Relaxed structures from a DFT study of Si on Hf's site near the interface of orthorhombic Hf0.5Zr0.5O2(100) on amorphous SiO2

They can include metastable forms and reference structures, such as a clean host or a free molecule. Learned potentials proposed many of the starting structures, and made any amorphous part.

A periodic cell (Hf24O174Si38Zr25, charge +2), relaxed in r2SCAN:
261
Lattice="11.3069 0 0 0.0483 11.343 0 0 0 25.8547" pbc="T T T"
O 9.687 7.961 0.003
O 11.193 10.251 0.04
O 2.888 5.987 0.157
O 4.959 7.632 0.217
O 7.281 8.815 0.242
O 6.777 1.025 0.286
O 9.333 1.86 0.264
O 0.34 6.755 0.304
O 2.458 10.882 0.33
O 4.874 4.063 0.455
Zr 2.438 1.826 0.906
Zr 9.134 4.077 0.902
Hf 1.101 4.962 0.895
Hf 3.538 9.238 0.994
Zr 11.29 8.573 1.186
Zr 4.655 5.818 1.286
Zr 6.835 10.597 1.304
Hf 10.512 0.592 1.395
Hf 5.923 2.722 1.39
Hf 8.24 7.35 1.389
O 4.243 1.526 1.765
O 10.972 3.675 1.81
O 8.784 10.805 1.82
O 6.604 6.177 1.863
O 1.859 8.385 1.87
O 7.734 3.262 2.342
O 0.971 1.063 2.44
O 5.284 10.05 2.397
O 2.109 3.362 2.516
O 8.919 5.575 2.583
O 4.16 7.873 2.644
O 9.895 7.922 2.564
O 3.242 5.542 2.681
O 11.026 10.216 2.681
O 0.725 6.113 2.93
O 7.471 8.729 2.912
O 6.401 1.06 2.966
O 5.333 3.987 3.045
O 2.956 10.635 2.979
O 9.886 1.628 3.081
Zr 4.463 0.42 3.56
Zr 0.329 2.867 3.611
Zr 2.423 7.285 3.604
Zr 7.081 5.056 3.655
Zr 9.244 9.705 3.716
Hf 8.095 1.785 3.927
Hf 5.64 8.565 3.923
Hf 3.519 4.036 4.039
Hf 10.329 6.267 4.008
Hf 1.224 10.874 3.968
O 10.41 4.247 4.533
O 5.822 6.493 4.48
O 1.28 8.802 4.51
O 3.646 1.979 4.564
O 8.05 11.113 4.618
O 7.488 3.461 4.873
O 0.586 1.286 5.033
O 5.189 10.412 5.045
O 9.59 8.075 5.054
O 2.894 5.751 5.151
O 8.489 5.784 5.244
O 1.769 3.528 5.287
O 3.98 8.125 5.256
O 10.734 10.389 5.259
O 7.003 8.705 5.593
O 9.282 2.006 5.693
O 0.281 6.555 5.68
O 2.565 11.134 5.657
O 4.958 4.144 5.886
Zr 2.367 1.806 6.327
Zr 9.048 3.982 6.286
Zr 4.617 6.388 6.319
Zr 0.096 8.626 6.263
Zr 6.962 10.576 6.421
O 6.431 1.495 6.534
Hf 10.424 0.648 6.585
Hf 8.182 7.353 6.58
Hf 3.654 9.704 6.585
Hf 1.38 5.139 6.666
Si 5.561 3.153 7.069
O 1.946 8.627 7.136
O 10.948 4.041 7.158
O 6.45 6.338 7.168
O 8.78 10.908 7.178
O 4.242 2.035 7.336
O 0.82 1.18 7.614
O 7.262 3.511 7.583
O 9.877 7.95 7.649
O 3.158 5.682 7.722
O 5.315 10.296 7.685
O 4.286 8.011 7.847
O 11.065 10.231 7.837
O 6.594 1.074 7.946
O 8.768 5.644 7.879
O 1.97 3.432 7.985
O 7.462 8.846 8.146
O 9.694 1.944 8.336
O 0.76 6.313 8.337
O 3.025 11.007 8.321
O 5.173 4.016 8.485
Zr 2.504 7.48 8.886
Zr 9.244 9.783 8.897
Zr 4.668 0.687 9.03
Zr 0.151 2.957 8.954
Zr 6.936 5.279 8.951
Hf 10.223 6.441 9.196
Hf 1.199 10.889 9.172
Hf 5.684 8.766 9.295
Hf 7.981 1.999 9.417
Hf 3.327 4.105 9.433
O 1.216 8.827 9.649
O 5.713 6.694 9.687
O 8.236 0.019 9.927
O 10.302 4.407 9.855
O 0.565 1.275 10.132
O 3.498 2.021 10.058
O 9.605 8.192 10.211
O 2.691 5.897 10.299
O 5.113 10.506 10.285
O 7.313 3.756 10.412
O 8.403 6.034 10.42
O 10.699 10.429 10.384
O 3.889 8.266 10.517
O 6.171 1.504 10.56
O 1.585 3.607 10.673
O 7.068 9.023 10.857
O 11.298 6.595 11.037
O 9.166 2.257 11.147
O 4.661 4.384 11.052
O 2.23 10.893 11.12
Zr 9.034 4.357 11.544
Zr 4.435 6.486 11.473
Zr 0.151 8.711 11.464
Zr 2.139 1.596 11.574
Hf 10.029 0.463 11.709
Zr 6.744 11.012 11.681
Hf 8.244 7.63 11.841
Hf 1.218 5.334 11.918
Hf 5.879 3.121 12.129
O 6.376 6.474 12.155
O 1.855 8.269 12.274
Hf 3.357 9.585 12.343
O 10.848 4.053 12.562
O 8.465 11.168 12.576
O 0.255 1.544 12.655
O 3.02 5.856 12.875
O 9.898 8.244 12.879
O 3.46 0.986 12.974
O 8.768 5.889 13.017
O 10.986 10.38 12.97
O 6.073 1.327 13.095
O 5.199 10.436 13.097
O 7.417 3.905 13.228
O 4.607 7.843 13.176
O 1.875 3.324 13.31
Si 0.258 2.933 13.473
O 7.277 8.415 13.482
O 4.506 3.45 13.571
Si 6.105 7.351 13.568
Si 4.806 0.548 13.793
O 0.81 5.909 13.827
Si 10.352 9.316 14.046
Si 7.795 5.239 14.175
O 2.703 9.91 14.182
Si 3.154 3.539 14.424
Si 2.297 6.163 14.375
O 6.489 6.146 14.622
O 0.334 8.732 14.805
O 10.994 2.707 14.91
O 9.214 9.615 15.146
O 2.899 4.916 15.217
O 2.582 7.491 15.213
Si 1.892 8.963 15.203
O 4.786 0.711 15.407
O 2.86 2.356 15.483
O 8.669 5.007 15.498
O 0.35 0.286 15.969
Si 11.042 1.754 16.224
Si 4.105 1.848 16.387
O 9.538 7.353 16.435
O 5.047 3.176 16.547
O 9.495 1.546 16.631
Si 9.225 8.938 16.645
Si 9.415 5.771 16.741
O 1.802 9.572 16.709
O 10.802 4.991 17.04
Si 0.554 10.502 17.157
O 0.544 2.613 17.324
O 7.494 3.078 17.322
O 7.801 9.121 17.437
O 10.47 9.673 17.399
Si 6.037 3.584 17.77
O 3.667 1.39 17.877
Si 8.683 2.164 17.883
Si 11.085 3.799 18.124
O 8.641 5.578 18.126
O 6.1 5.156 18.176
O 0.869 11.334 18.505
O 8.041 0.95 18.716
O 9.732 3.092 18.713
Si 7.085 8.892 18.909
Si 7.348 5.798 19.036
O 5.558 2.728 19.052
O 5.468 9.032 19.172
Si 4.249 1.829 19.349
O 0.687 4.321 19.322
O 7.329 7.367 19.342
O 1.28 6.898 19.681
O 7.787 9.944 19.914
Si 8.435 0.049 19.994
Si 0.308 10.945 19.972
O 4.694 0.502 20.128
O 0.559 9.372 20.093
O 10.06 11.238 20.069
O 3.293 2.642 20.395
O 7.496 5.018 20.438
Si 1.183 5.427 20.354
O 3.093 8.721 20.406
Si 1.56 8.228 20.569
Si 4.699 8.77 20.598
O 2.657 5.098 20.904
O 0.973 0.455 21.125
O 5.104 4.327 21.212
O 7.987 0.841 21.304
O 5.194 7.411 21.339
Si 3.583 3.898 21.413
O 0.201 5.497 21.649
Si 4.68 0.129 21.708
Si 6.607 4.574 21.709
O 5.084 9.907 21.696
O 1.109 7.914 22.104
O 7.238 3.219 22.306
O 3.251 0.366 22.369
Si 1.685 0.63 22.541
O 5.715 1.046 22.544
Si 7.22 1.619 22.45
O 6.519 5.738 22.84
Si 0.469 6.595 22.811
Si 5.483 6.984 22.872
O 3.376 3.672 23.016
O 1.404 2.104 23.156
O 4.108 6.64 23.648
O 1.203 10.889 23.645
O 10.414 6.763 23.666
O 6.189 8.186 23.733
O 8.029 1.299 23.827
O 1.612 6.157 23.862
Si 2.526 2.833 24.102
Si 2.836 6.897 24.634
O 3.337 1.724 24.947
O 2.658 8.43 25.136
Si 10.196 6.421 25.242
Si 5.898 8.652 25.227
Si 1.145 11.065 25.227
Si 7.924 1.854 25.306
O 1.889 3.56 25.477
O 10.702 4.772 25.487
O 7.431 3.361 25.624
O 5.229 10.077 25.629
O 0.614 1.198 25.759
O 8.65 5.868 25.804

A periodic cell (Hf24O174Si38Zr25, charge +3, net moment 1 μB), relaxed in r2SCAN:
261
Lattice="11.3069 0 0 0.0483 11.343 0 0 0 25.8547" pbc="T T T"
O 9.725 7.939 0.008
O 2.916 5.978 0.121
O 11.227 10.235 0.071
O 4.976 7.644 0.224
O 7.304 8.816 0.237
O 6.793 1.029 0.277
O 9.355 1.858 0.261
O 0.407 6.774 0.298
O 2.52 10.931 0.267
O 4.905 4.08 0.424
Zr 9.181 4.066 0.918
Zr 2.36 1.783 1.04
Hf 1.173 5.039 1.019
Hf 3.559 9.233 0.988
Zr 11.297 8.557 1.22
Zr 4.661 5.815 1.288
Zr 6.831 10.594 1.298
Hf 10.487 0.573 1.4
Hf 5.935 2.729 1.369
Hf 8.252 7.335 1.371
O 4.23 1.527 1.719
O 11.027 3.667 1.83
O 6.619 6.171 1.847
O 8.781 10.806 1.814
O 1.882 8.404 1.871
O 7.732 3.259 2.34
O 0.945 1.041 2.439
O 5.271 10.034 2.385
O 2.122 3.285 2.561
O 3.14 5.498 2.599
O 8.93 5.561 2.582
O 4.169 7.829 2.642
O 9.882 7.913 2.574
O 11.011 10.207 2.698
O 0.7 6.129 2.904
O 7.469 8.727 2.898
O 2.942 10.671 2.94
O 6.384 1.063 2.952
O 5.314 4.024 3.01
O 9.876 1.631 3.073
Zr 4.466 0.413 3.563
Zr 7.088 5.055 3.648
Zr 2.438 7.286 3.621
Zr 0.296 2.859 3.658
Zr 9.23 9.695 3.731
Hf 8.083 1.784 3.928
Hf 5.65 8.554 3.922
Hf 3.525 4.024 4.039
Hf 10.307 6.276 4.027
Hf 1.223 10.848 3.984
O 10.41 4.253 4.538
O 5.824 6.488 4.469
O 1.286 8.794 4.503
O 3.664 1.98 4.557
O 8.043 11.115 4.611
O 7.478 3.459 4.869
O 0.585 1.264 5.029
O 5.189 10.405 5.032
O 2.906 5.744 5.113
O 9.586 8.069 5.06
O 8.489 5.781 5.242
O 3.973 8.119 5.245
O 1.769 3.517 5.293
O 10.734 10.374 5.271
O 7.008 8.704 5.579
O 2.582 11.13 5.636
O 9.291 2.007 5.676
O 0.296 6.554 5.661
O 4.951 4.138 5.873
Zr 2.369 1.796 6.338
Zr 9.033 3.975 6.303
Zr 4.614 6.381 6.321
Zr 0.09 8.618 6.282
Zr 6.958 10.573 6.427
O 6.428 1.486 6.529
Hf 10.415 0.642 6.594
Hf 8.171 7.351 6.591
Hf 3.654 9.699 6.59
Hf 1.37 5.13 6.668
Si 5.554 3.15 7.063
O 1.944 8.632 7.132
O 10.94 4.044 7.156
O 6.443 6.331 7.16
O 8.775 10.9 7.175
O 4.239 2.03 7.33
O 0.816 1.175 7.606
O 7.252 3.51 7.569
O 9.875 7.941 7.647
O 3.147 5.682 7.7
O 5.314 10.29 7.681
O 4.283 8.004 7.838
O 11.057 10.227 7.844
O 6.592 1.07 7.943
O 8.758 5.639 7.878
O 1.964 3.428 7.985
O 7.457 8.838 8.134
O 9.686 1.945 8.322
O 0.753 6.312 8.326
O 3.02 11.01 8.306
O 5.163 4.014 8.475
Zr 2.502 7.473 8.888
Zr 9.238 9.777 8.907
Zr 4.67 0.681 9.034
Zr 0.146 2.951 8.96
Zr 6.928 5.27 8.958
Hf 10.22 6.43 9.2
Hf 1.2 10.88 9.177
Hf 5.679 8.757 9.298
Hf 7.98 1.988 9.426
Hf 3.324 4.091 9.441
O 1.214 8.818 9.646
O 5.708 6.687 9.681
O 8.235 0.011 9.924
O 10.296 4.399 9.851
O 0.561 1.268 10.127
O 3.496 2.014 10.056
O 9.601 8.184 10.208
O 2.688 5.888 10.291
O 5.108 10.498 10.281
O 7.309 3.747 10.408
O 8.398 6.025 10.42
O 10.697 10.421 10.387
O 3.885 8.258 10.508
O 6.169 1.492 10.561
O 1.582 3.599 10.672
O 7.07 9.018 10.844
O 11.295 6.587 11.033
O 9.166 2.249 11.144
O 4.659 4.376 11.051
O 2.225 10.884 11.116
Zr 9.026 4.351 11.547
Zr 4.427 6.479 11.475
Zr 0.146 8.703 11.467
Zr 2.135 1.586 11.578
Hf 10.028 0.453 11.715
Zr 6.737 11 11.688
Hf 8.239 7.624 11.842
Hf 1.215 5.329 11.922
Hf 5.87 3.112 12.14
O 6.367 6.477 12.15
O 1.852 8.256 12.27
Hf 3.348 9.577 12.357
O 10.846 4.049 12.552
O 8.459 11.161 12.574
O 0.253 1.539 12.651
O 3.017 5.849 12.878
O 9.892 8.24 12.879
O 3.454 0.971 12.974
O 8.759 5.885 13.015
O 10.984 10.372 12.971
O 6.065 1.316 13.099
O 5.194 10.426 13.098
O 7.409 3.903 13.225
O 4.597 7.842 13.171
O 1.872 3.317 13.31
Si 0.254 2.93 13.467
O 7.267 8.419 13.472
O 4.499 3.439 13.575
Si 6.096 7.353 13.565
Si 4.799 0.536 13.798
O 0.806 5.901 13.828
Si 10.346 9.311 14.049
Si 7.784 5.239 14.176
O 2.69 9.9 14.189
Si 3.147 3.528 14.432
Si 2.293 6.155 14.381
O 6.479 6.148 14.617
O 0.324 8.721 14.809
O 10.981 2.71 14.899
O 9.206 9.618 15.144
O 2.893 4.906 15.221
O 2.573 7.484 15.22
Si 1.879 8.954 15.214
O 4.771 0.688 15.412
O 2.853 2.342 15.487
O 8.655 5.008 15.498
O 0.346 0.288 15.958
Si 11.04 1.757 16.213
Si 4.091 1.823 16.394
O 9.52 7.362 16.437
O 9.495 1.548 16.623
O 5.041 3.143 16.56
Si 9.21 8.948 16.646
Si 9.4 5.779 16.738
O 1.785 9.571 16.717
O 10.79 5.002 17.031
Si 0.537 10.51 17.152
O 0.546 2.623 17.305
O 7.485 3.047 17.35
O 7.787 9.139 17.439
O 10.451 9.688 17.404
Si 6.027 3.551 17.785
O 3.65 1.363 17.886
Si 8.696 2.151 17.89
Si 11.084 3.807 18.106
O 8.621 5.579 18.119
O 6.077 5.126 18.178
O 0.795 0.018 18.494
O 8.097 0.914 18.722
O 9.742 3.093 18.709
Si 7.1 8.909 18.922
Si 7.322 5.793 19.018
O 5.541 2.694 19.07
O 5.498 9.13 19.227
O 0.697 4.336 19.295
O 7.272 7.362 19.311
Si 4.207 1.83 19.357
O 1.238 6.94 19.639
O 7.888 9.906 19.925
Si 8.478 0.038 20.018
Si 0.334 10.972 19.975
O 0.553 9.397 20.085
O 4.592 0.527 20.209
O 10.108 11.317 20.189
Si 1.19 5.465 20.3
O 3.242 2.693 20.357
O 7.483 5.02 20.424
O 3.091 8.732 20.39
Si 1.554 8.248 20.545
Si 4.692 8.818 20.619
O 2.7 5.189 20.797
O 1.11 0.438 21.1
O 5.103 4.303 21.246
O 7.939 0.823 21.298
Si 3.557 3.958 21.344
O 5.212 7.455 21.337
O 0.248 5.49 21.628
Si 6.616 4.576 21.705
Si 4.661 0.172 21.786
O 5.004 9.939 21.765
O 1.109 7.924 22.082
O 7.262 3.229 22.305
Si 7.235 1.631 22.456
O 3.282 0.489 22.56
Si 1.682 0.62 22.567
O 5.727 1.073 22.595
O 6.533 5.751 22.824
Si 0.492 6.595 22.787
O 3.23 3.756 22.939
Si 5.508 7.003 22.859
O 1.331 2.076 23.216
O 4.136 6.658 23.638
O 1.18 10.867 23.643
O 10.448 6.732 23.666
O 6.22 8.193 23.731
O 8.066 1.312 23.822
O 1.644 6.165 23.832
Si 2.436 2.919 24.039
Si 2.858 6.907 24.611
O 3.441 1.913 24.923
O 2.683 8.438 25.131
Si 10.257 6.404 25.246
Si 5.92 8.654 25.221
Si 1.151 11.05 25.228
Si 7.944 1.859 25.301
O 1.958 3.512 25.521
O 10.79 4.773 25.539
O 7.459 3.365 25.631
O 5.253 10.082 25.62
O 0.632 1.188 25.76
O 8.711 5.84 25.804

A periodic cell (Hf24O174Si38Zr25, charge +4), relaxed in r2SCAN:
261
Lattice="11.3069 0 0 0.0483 11.343 0 0 0 25.8547" pbc="T T T"
O 9.719 7.929 0.008
O 2.902 5.973 0.082
O 11.213 10.226 0.06
O 4.968 7.641 0.227
O 7.302 8.816 0.241
O 6.778 1.028 0.299
O 9.334 1.866 0.279
O 0.386 6.756 0.289
O 2.488 10.899 0.29
O 4.873 4.084 0.441
Zr 9.137 4.063 0.932
Zr 2.394 1.813 0.962
Hf 1.14 4.992 1.002
Hf 3.575 9.274 1.044
Zr 11.305 8.557 1.217
Zr 4.656 5.832 1.294
Zr 6.835 10.595 1.31
Hf 10.497 0.577 1.399
Hf 5.91 2.723 1.384
Hf 8.236 7.338 1.389
O 4.222 1.533 1.767
O 10.984 3.682 1.833
O 8.78 10.803 1.823
O 6.607 6.17 1.856
O 1.887 8.386 1.851
O 7.711 3.257 2.35
O 0.954 1.043 2.44
O 5.269 10.036 2.393
O 2.089 3.322 2.539
O 3.131 5.516 2.583
O 8.911 5.565 2.589
O 9.879 7.915 2.566
O 4.168 7.834 2.658
O 11.017 10.202 2.689
O 0.692 6.143 2.914
O 7.463 8.726 2.907
O 2.949 10.627 2.938
O 6.376 1.057 2.971
O 5.301 4.031 3.017
O 9.872 1.627 3.077
Zr 4.45 0.413 3.578
Zr 0.294 2.852 3.647
Zr 2.422 7.282 3.624
Zr 7.076 5.051 3.665
Zr 9.233 9.697 3.728
Hf 8.08 1.778 3.934
Hf 5.646 8.555 3.938
Hf 3.5 4.029 4.019
Hf 10.306 6.272 4.026
Hf 1.22 10.859 3.974
O 10.406 4.252 4.542
O 5.824 6.493 4.479
O 1.281 8.797 4.498
O 3.65 1.991 4.559
O 8.043 11.111 4.618
O 7.474 3.455 4.876
O 0.585 1.267 5.035
O 5.191 10.405 5.046
O 2.903 5.743 5.105
O 9.584 8.068 5.059
O 1.761 3.52 5.292
O 8.481 5.778 5.252
O 3.971 8.119 5.26
O 10.734 10.379 5.264
O 7.005 8.704 5.594
O 2.596 11.137 5.62
O 9.287 2.006 5.681
O 0.294 6.559 5.664
O 4.953 4.144 5.876
Zr 2.37 1.801 6.335
Zr 9.034 3.975 6.302
Zr 4.614 6.376 6.321
Zr 0.087 8.62 6.274
Zr 6.957 10.576 6.432
O 6.426 1.485 6.535
Hf 10.416 0.644 6.59
Hf 8.172 7.349 6.592
Hf 3.653 9.703 6.595
Hf 1.366 5.13 6.661
Si 5.553 3.158 7.066
O 1.938 8.642 7.136
O 10.938 4.05 7.161
O 6.441 6.338 7.17
O 8.775 10.906 7.181
O 4.24 2.039 7.341
O 0.815 1.177 7.609
O 7.251 3.509 7.58
O 9.871 7.946 7.65
O 3.14 5.685 7.694
O 5.313 10.293 7.701
O 11.057 10.226 7.842
O 6.588 1.07 7.949
O 8.758 5.641 7.885
O 4.277 8.008 7.852
O 1.962 3.431 7.987
O 7.455 8.844 8.149
O 9.685 1.953 8.326
O 0.751 6.32 8.325
O 3.019 11.023 8.298
O 5.164 4.031 8.476
Zr 2.495 7.468 8.88
Zr 9.238 9.782 8.902
Zr 4.668 0.682 9.04
Zr 0.142 2.958 8.958
Zr 6.928 5.277 8.959
Hf 10.22 6.436 9.2
Hf 1.198 10.896 9.167
Hf 5.678 8.764 9.303
Hf 7.975 1.996 9.42
Hf 3.326 4.093 9.435
O 5.71 6.7 9.69
O 1.223 8.828 9.658
O 8.239 0.017 9.934
O 10.308 4.412 9.864
O 0.556 1.276 10.13
O 3.499 2.02 10.06
O 9.604 8.19 10.215
O 2.692 5.888 10.288
O 5.074 10.497 10.319
O 7.308 3.751 10.41
O 8.401 6.03 10.423
O 10.699 10.427 10.382
O 3.876 8.261 10.523
O 6.17 1.49 10.562
O 1.586 3.598 10.676
O 7.064 9.027 10.859
O 11.316 6.606 11.032
O 9.165 2.256 11.144
O 4.662 4.381 11.052
O 2.233 10.902 11.092
Zr 4.436 6.475 11.476
Zr 0.133 8.722 11.458
Zr 2.135 1.596 11.576
Zr 9.024 4.354 11.55
Hf 10.027 0.467 11.705
Zr 6.749 11.01 11.695
Hf 8.238 7.624 11.841
Hf 1.213 5.322 11.909
Hf 5.872 3.115 12.137
O 6.375 6.472 12.157
O 1.877 8.299 12.264
Hf 3.406 9.614 12.28
O 10.847 4.055 12.556
O 8.471 11.166 12.584
O 0.251 1.539 12.654
O 3.008 5.857 12.869
O 9.891 8.239 12.877
O 3.457 0.948 12.967
O 8.764 5.887 13.02
O 10.987 10.367 12.96
O 6.068 1.321 13.102
O 5.209 10.425 13.119
O 7.409 3.906 13.229
O 4.604 7.843 13.165
O 1.864 3.319 13.316
Si 0.246 2.93 13.47
O 7.272 8.418 13.479
O 4.488 3.433 13.566
Si 6.099 7.352 13.57
Si 4.804 0.541 13.805
O 0.804 5.928 13.819
Si 10.342 9.313 14.042
O 2.668 9.886 14.123
Si 7.787 5.239 14.178
Si 3.142 3.529 14.431
Si 2.296 6.161 14.374
O 6.485 6.151 14.625
O 0.323 8.724 14.803
O 10.955 2.716 14.897
O 9.208 9.619 15.141
O 2.89 4.913 15.214
O 2.579 7.49 15.212
Si 1.882 8.955 15.188
O 4.764 0.695 15.418
O 2.85 2.349 15.491
O 8.662 5.008 15.501
O 0.336 0.296 15.937
Si 11.024 1.76 16.208
Si 4.09 1.836 16.4
O 9.534 7.36 16.439
O 9.488 1.543 16.64
O 5.047 3.154 16.553
Si 9.232 8.949 16.641
Si 9.415 5.775 16.734
O 1.812 9.605 16.678
O 10.803 5.004 17.036
Si 0.554 10.527 17.132
O 0.544 2.619 17.295
O 7.492 3.072 17.356
O 7.811 9.133 17.437
O 10.482 9.681 17.388
Si 6.026 3.567 17.781
O 3.648 1.388 17.892
Si 8.693 2.165 17.901
Si 11.1 3.804 18.108
O 8.637 5.593 18.125
O 6.087 5.145 18.173
O 0.811 0.034 18.475
O 8.079 0.947 18.748
O 9.749 3.107 18.711
Si 7.102 8.91 18.908
Si 7.329 5.791 19.024
O 5.539 2.724 19.07
O 5.493 9.078 19.185
O 0.728 4.319 19.29
O 7.313 7.367 19.311
Si 4.225 1.831 19.364
O 1.304 6.907 19.645
O 7.842 9.925 19.92
Si 8.473 0.04 20.019
O 0.624 9.393 20.013
Si 0.346 10.966 19.953
O 10.101 11.239 20.122
O 4.649 0.503 20.158
Si 1.204 5.436 20.317
O 3.277 2.653 20.415
O 7.486 5.028 20.432
O 3.124 8.701 20.434
Si 1.58 8.232 20.535
Si 4.73 8.793 20.608
O 2.675 5.128 20.892
O 1.05 0.445 21.108
O 8.001 0.809 21.332
O 5.108 4.314 21.26
O 5.264 7.431 21.324
Si 3.575 3.915 21.417
O 0.204 5.507 21.602
Si 4.688 0.144 21.738
Si 6.624 4.566 21.715
O 5.092 9.921 21.723
O 1.057 7.947 22.056
O 7.278 3.218 22.297
O 3.277 0.385 22.453
Si 7.242 1.62 22.459
Si 1.698 0.614 22.553
O 5.728 1.07 22.552
O 6.554 5.74 22.841
Si 0.455 6.608 22.76
Si 5.533 6.996 22.858
O 3.316 3.714 23.023
O 1.394 2.075 23.2
O 4.135 6.665 23.604
O 1.193 10.866 23.641
O 10.418 6.734 23.65
O 6.219 8.189 23.74
O 8.041 1.303 23.842
O 1.629 6.193 23.787
Si 2.496 2.861 24.112
Si 2.853 6.899 24.57
O 3.379 1.802 24.976
O 2.679 8.41 25.146
Si 10.226 6.401 25.226
Si 5.913 8.653 25.23
Si 1.141 11.05 25.223
Si 7.924 1.858 25.316
O 1.866 3.561 25.512
O 10.739 4.774 25.529
O 7.428 3.363 25.641
O 5.242 10.078 25.636
O 0.613 1.183 25.758
O 8.682 5.847 25.806
